{"formula": "Hg4SSeTe2", "sg": "I-42m, No. 121", "xc": "r²SCAN", "lowest zone-center optical phonon frequency (negative if imaginary) [1/cm]": 12.68}
{"formula": "KAcSnPbSe4", "sg": "I-4m2, No. 119", "xc": "optB86b-vdW", "conduction-band effective mass [m_0]": 0.13}